First-principles data

r2SCAN predicts that Cs2KLuF6 [Fm-3m] has a ρ_calc of 4.80 g cm⁻³, an energy relative to competing phases of -22 meV atom⁻¹ and an E_coh of 4.77 eV atom⁻¹.
r2SCAN predicts that MgPtP [F4̄3m] has a total magnetic moment per atom of 0.00 μB/atom.